manganese tungsten oxide (MnWO4) (P2/c, #13) by DFT (PBE) (remark: of the electrons alone, at long wavelengths) => n 2.77, n$_{max}$ − n$_{min}$ 0.362; vs experiment: refractive index 2.22 (huebnerite, at 589 nm), size of the birefringence 0.13 (hübnerite, single crystal, at 589 nm)
stibiocolumbite (NbSbO$_{4}$) by DFT (PBE) (remark: of the electrons alone, at long wavelengths) => n 2.43, n$_{max}$ − n$_{min}$ 0.0403; vs experiment: refractive index 2.4588 (stibiocolumbite, single crystal, at 589 nm, greatest principal value)
trirutile Ta$_{2}$NiO$_{6}$ by revPBE+D3 (remark: D3 may have made this false; of the electrons alone, at long wavelengths) => n 2.55, n$_{max}$ − n$_{min}$ 0.0674
cubic perovskite MnRbF$_{3}$, on the r2SCAN+U structure by r2SCAN+U with independent particles and HSE06's gap, at long wavelengths => n 1.51, n$_{max}$ − n$_{min}$ 0.000; vs experiment: refractive index 1.459
ZrO2 (P42/nmc) by r2SCANh (remark: of the electrons alone, at long wavelengths) => n 2.20, n$_{max}$ − n$_{min}$ 0.117; vs experiment: ZrO2 (phase not stated): size of the birefringence 0.07; ZrO2 (tetragonal, P42/nmc): refractive index 2.05 (film, visible region, approximate)
orthorhombic AlYO$_{3}$ by PBE0 (remark: of the electrons alone, at long wavelengths) => n 1.92, n$_{max}$ − n$_{min}$ 0.0255; vs experiment: refractive index 1.938 (orthorhombic, single crystal, at 589 nm, birefringent), size of the birefringence 0.017 (single crystal, at 589 nm)
bromellite (BeO) by DFT (PBEsol) (remark: of the electrons alone, at long wavelengths) => n 1.77, n$_{max}$ − n$_{min}$ 0.0188; vs experiment: refractive index 1.73 (wurtzite, at 589 nm, 293 K), size of the birefringence 0.014 (single crystal)
alpha-NbO$_{2}$ by r2SCAN0 (remark: of the electrons alone, at long wavelengths) => n 2.51, n$_{max}$ − n$_{min}$ 0.331
corundum-type Ta$_{2}$Mg$_{4}$O$_{9}$ by DFT (PBEsol) (remark: of the electrons alone, at long wavelengths) => n 1.97, n$_{max}$ − n$_{min}$ 0.0210
Ca3Al2Si3O12 (Ia-3d) by revPBE (remark: of the electrons alone, at long wavelengths) => n 1.79, n$_{max}$ − n$_{min}$ 0.000; vs experiment: refractive index 1.734 (grossular garnet, at 589 nm)
ZrTe$_{3}$O$_{8}$ (Ia$\bar{3}$), on the r2SCAN+D4 structure by DFT (r2SCAN) (remark: of the electrons alone, at long wavelengths) => n 2.11, n$_{max}$ − n$_{min}$ 0.000
zinc blende ZnSe (F$\bar{4}$3m) by r2SCAN0 (remark: of the electrons alone, at long wavelengths) => n 2.39, n$_{max}$ − n$_{min}$ 0.000; vs experiment: refractive index 2.6 (cubic, single crystal, at 633 nm)
AlSb (F-43m) by r2SCAN0 (remark: of the electrons alone, at long wavelengths) => n 3.03, n$_{max}$ − n$_{min}$ 0.000; vs experiment: refractive index 3.2 (optical region)
BaTe$_{4}$O$_{9}$ (C2/c) by r2SCAN+D3 (remark: of the electrons alone, at long wavelengths) => n 2.04, n$_{max}$ − n$_{min}$ 0.178
orthorhombic GeS by HSE06+D3 (remark: D3 may have made this false; of the electrons alone, at long wavelengths) => n 3.16, n$_{max}$ − n$_{min}$ 0.126; vs experiment: refractive index 3.5 (single crystal, 298 K, zero-frequency limit, electronic part only)
Cr2O3 (R-3c) by revPBE (remark: of the electrons alone, at long wavelengths) => n 3.06, n$_{max}$ − n$_{min}$ 0.119; vs experiment: refractive index 2.4
Al$_{2}$Be$_{3}$Si$_{6}$O$_{18}$ (P6/mcc) by DFT (PBEsol) (remark: of the electrons alone, at long wavelengths) => n 1.60, n$_{max}$ − n$_{min}$ 0.00195; vs experiment: refractive index 1.575 (beryl, single crystal, at 589 nm, mean index, emerald variety), size of the birefringence 0.006 (beryl, at 589 nm, uniaxial negative)
hexagonal CdS by hybrid DFT (HSE06) (remark: of the electrons alone, at long wavelengths) => n 2.26, n$_{max}$ − n$_{min}$ 0.0144; vs experiment: refractive index 2.529 (wurtzite), size of the birefringence 0.017 (single crystal, at 1400 nm)
spinel Cr$_{2}$CoO$_{4}$, on the r2SCAN+D3 structure by hybrid DFT (HSE06) (remark: on the structure from r²SCAN+D3, of the electrons alone, at long wavelengths) => n 2.18, n$_{max}$ − n$_{min}$ 0.000
fluorite-type PbF$_{2}$, on the r2SCAN structure by r2SCAN with independent particles and G0W0's gap, at long wavelengths => n 1.73, n$_{max}$ − n$_{min}$ 0.000; vs experiment: refractive index 1.818 (cubic, single crystal, at 400 nm)
MgGa2S4 (C2/c), on the r2SCAN structure by r2SCAN with independent particles and HSE06's gap, at 589 nm => n 2.38, n$_{max}$ − n$_{min}$ 0.0650
NaCl-type SrSe, on the r2SCAN+rVV10 structure by DFT (r2SCAN) (remark: of the electrons alone, at long wavelengths) => n 2.17, n$_{max}$ − n$_{min}$ 0.000; vs experiment: refractive index 2.22 (at 589 nm)
Al$_{2}$ZnO$_{4}$ spinel by DFT (PBEsol) (remark: of the electrons alone, at long wavelengths) => n 1.87, n$_{max}$ − n$_{min}$ 0.000; vs experiment: refractive index 1.782 (spinel, at 589 nm)
B1 NaI by PBE0 (remark: of the electrons alone, at long wavelengths) => n 1.77, n$_{max}$ − n$_{min}$ 0.000; vs experiment: refractive index 1.7745 (at 589 nm, 298 K)